DFT results

Formula  Case  Functional  Remark  Energy difference from the wurtzite phase, E − E<sub>wurtzite</sub> [meV per formula unit]
zinc blende AlN with Sc on 41.7% of the cation sites  stress-free, one quasi-random Al28Sc20N48 cell  DFT (r2SCAN)  not checked against measurements  51.6